We ran r2SCAN on Ti$_{3}$Ru$_{4}$ intermetallic (I4/mmm, No. 139) (at the lattice parameters of Ti$_{3}$Cu$_{4}$) and found that its average nearest-neighbor distance is 2.547 Å and its average first-shell bond length around the Ru site is 2.739 Å. When C$_{10}$F$_{4}$N$_{4}$S$_{4}$ (P2$_{1}$/c, No. 14) is calculated with rVV10, the ΔH$_{f}$ is -0.22 eV/atom. We ran HSE12s on Sc$_{4}$PtCu$_{2}$Ga intermetallic (R$\bar{3}$m, No. 166) and found that its density of electronic states g(E) within roughly 0.2 eV on either side of the Fermi level is 0.525 states/eV per atom. We ran HSE06 on Fe$_{3}$SnTe$_{2}$ (iron tin telluride) (P6$_{3}$/mmc, No. 194) and found that its calculated energy band gap is 0.00 eV. We ran MACE-MPA-0 (machine-learned potential) on FePtNi4 (C2/m) and found that its lowest zone-center optical phonon frequency (negative if imaginary) is 126.1 cm⁻¹. We ran r2SCAN+SOC on SrLi$_{2}$Y$_{3}$S$_{6}$ (strontium lithium yttrium sulfide) (C2/m, No. 12) and found that its mean atomic volume is 22.0 Å^3/atom. We ran SevenNet-0 (machine-learned potential) on Ba2ZrS2Te2 (I4/mmm) (-1.5% uniaxial strain along [001]) and found that its mean atomic volume is 32.0 Å^3/atom. We ran PBEsol on HfNiSi2 (Cmcm) and found that its Debye temperature from elastic constants is 418.8 K. We ran vdW-DF-C09 on LiI (lithium iodide) (P6$_{3}$/mmc, No. 194) and found that its ΔH$_{f}$ is -1.75 eV/atom. In experiments on LiI (NaCl type, Fm-3m), the formation enthalpy is -64.6 kcal/mol, or -1.4 eV/atom (298 K). We ran PET-OMat-S (machine-learned potential) on ScCoTiSi2 (C2/m) and found that its mean atomic volume is 15.0 Å^3/atom. When C$_{3}$H$_{2}$F$_{6}$O$_{4}$S$_{2}$ (P2$_{1}$, No. 4) (under 4 GPa) is calculated with sX-LDA, the calculated energy band gap is 6.97 eV. When Cr$_{3}$Cu$_{2}$S$_{8}$Sb (R$\bar{3}$m, No. 166) is calculated with r2SCAN+rVV10, the magnetic moment per atom is 0.62 μB/atom.